Computed values

We ran PET-MAD-S 1.6 (machine-learned potential) on trigonal Ta-W-Ru compound Ta₃W₂Ru [P3m1] and found that its wavenumber of the lowest-lying optical phonon at the Brillouin zone centre (negative if imaginary) is 113.5 cm-1.

We ran DFT-PBEsol on Mo3Cu2Al3 [P3m1] and found that its wavenumber of the lowest-lying optical phonon at the Brillouin zone centre (negative if imaginary) is 101.4 cm-1, its basal-plane ρe-ph at 300 K is 66.31 μΩ·cm, its c-axis resistivity due to electron-phonon scattering at 300 K is 174.2 μΩ·cm, its electron-phonon mass enhancement parameter λ is 0.525 and its electronic MFP λe (T = 300 K) is 2.868 nm.

We ran PET-MAD-S 1.6 (machine-learned potential) on tetragonal TiRu₂Sb (titanium ruthenium antimonide) [P4/mmm] and found that its wavenumber of the lowest-lying optical phonon at the Brillouin zone centre (negative if imaginary) is 93.31 cm-1.

We ran PET-OMat-S (machine-learned potential) on orthorhombic ScZnAlO₄ (scandium zinc aluminum oxide) [Imma] and found that its wavenumber of the lowest-lying optical phonon at the Brillouin zone centre (negative if imaginary) is 125.3 cm-1, its average κL at 300 K is 11.18 W/m·K and its lattice thermal conductivity (κxx + κyy + κzz)/3 at 300 K with one isotope per element is 11.33 W/m·K.

We ran DFT-r2SCAN on rhombohedral Pb₃SnSe₃Te [R3m] (-3% biaxial (0001) strain at constant perpendicular cell length) (remark: doubtful: differences from other cells or methods may come from unequal k-meshes, smearings or other settings) and found that its wavenumber of the lowest-lying optical phonon at the Brillouin zone centre (negative if imaginary) is 40.42 cm-1.

We ran DFT-PBEsol on BaGeN2 [P4/nmm] and found that its wavenumber of the lowest-lying optical phonon at the Brillouin zone centre (negative if imaginary) is 77.70 cm-1.

We ran PET-OMAD-S+D3(BJ) (machine-learned potential) on monoclinic TlZnInI₂Br₄ [C2] and found that its wavenumber of the lowest-lying optical phonon at the Brillouin zone centre (negative if imaginary) is 24.70 cm-1.

We ran PET-OMat-S (machine-learned potential) on AgIr2CuAl4 [P4mm] and found that its wavenumber of the lowest-lying optical phonon at the Brillouin zone centre (negative if imaginary) is 44.46 cm-1.

When Cs2NaRhI4Br2 [C2/m] (on the lattice of Rb2NaRhI4Br2) is calculated with r²SCAN+D3(BJ), the wavenumber of the lowest-lying optical phonon at the Brillouin zone centre (negative if imaginary) is 26.57 cm-1, the mean high-frequency relative permittivity is 4.144 and the long-wavelength index of refraction (isotropic average) is 2.036.

We ran DFT-PBEsol on tetragonal W-V-Ir compound WVIr₂ [P4/mmm] and found that its wavenumber of the lowest-lying optical phonon at the Brillouin zone centre (negative if imaginary) is 95.07 cm-1.

We ran DFT-HSE06 on tetragonal Ca₃W₂P₆ (calcium tungsten phosphide) [I4/mmm] and found that its wavenumber of the lowest-lying optical phonon at the Brillouin zone centre (negative if imaginary) is -203.4 cm-1.

We ran DFT-r2SCAN on monoclinic Sr₂YAgSe₄ (strontium yttrium silver selenide) [P2/m] and found that its wavenumber of the lowest-lying optical phonon at the Brillouin zone centre (negative if imaginary) is 23.03 cm-1, its mean high-frequency relative permittivity is 6.047 and its long-wavelength index of refraction (isotropic average) is 2.459.

We ran DFT (LDA) on cubic V₆PtSi (vanadium platinum silicide) [Pm-3] and found that its wavenumber of the lowest-lying optical phonon at the Brillouin zone centre (negative if imaginary) is 153.7 cm-1.

When Cr3N [P6322] is calculated with DFT-HSE06, the wavenumber of the lowest-lying optical phonon at the Brillouin zone centre (negative if imaginary) is -123.9 cm-1.

When trigonal Ca₂Au₂PBi [P3m1] (under 4 GPa pressure) is calculated with DFT-r2SCAN, the wavenumber of the lowest-lying optical phonon at the Brillouin zone centre (negative if imaginary) is 50.42 cm-1.

When tetragonal Sc-Pd-Au compound Sc₃Pd₂Au [P4/mmm] is calculated with HSE03, the wavenumber of the lowest-lying optical phonon at the Brillouin zone centre (negative if imaginary) is 61.00 cm-1.